First-principles data

[PBEsol, with HSE06's band energies] wurtzite-derived beryllium silicon nitride: hole transport relaxation time τh = 67 fs, thermopower magnitude at a hole density of 10¹⁸ cm⁻³ from the same model = 570 uV/K, m*_DOS,h (HSE06 bands) = 2.24 mₑ, product of the hole mobility and the 3/2 power of the relative DOS effective mass = 250 cm² V⁻¹ s⁻¹
[PBEsol, with HSE06's band energies] ErAl3(BO3)4 (R32): hole transport relaxation time τh = 3 fs, c-axis hole mobility (tetragonal, trigonal or hexagonal crystal) = 0.0 cm² V⁻¹ s⁻¹, full-matrix-element hole mobility along the axis where it is largest = 0.0 cm² V⁻¹ s⁻¹, thermopower magnitude at a hole density of 10¹⁸ cm⁻³ from the same model = 830 uV/K, m*_DOS,h (HSE06 bands) = 25.46 mₑ, basal-plane electron mobility (tetragonal, trigonal or hexagonal crystal) = 2 cm² V⁻¹ s⁻¹
[PBEsol, with HSE06's band energies] Al5As3Se3 (Cm), carriers: both: hole transport relaxation time τh = 5 fs, thermopower magnitude at a hole density of 10¹⁸ cm⁻³ from the same model = 550 uV/K, m*_DOS,h (HSE06 bands) = 2.78 mₑ, ambipolar mobility = 17.9 cm² V⁻¹ s⁻¹
[PBEsol, with HSE06's band energies] orthorhombic AlGa₂N₃ (Imm2, No. 44): hole transport relaxation time τh = 39 fs, full-matrix-element hole mobility along the axis where it is largest = 76 cm² V⁻¹ s⁻¹, thermopower magnitude at a hole density of 10¹⁸ cm⁻³ from the same model = 580 uV/K, m*_DOS,h (HSE06 bands) = 1.93 mₑ, product of the hole mobility and the 3/2 power of the relative DOS effective mass = 130 cm² V⁻¹ s⁻¹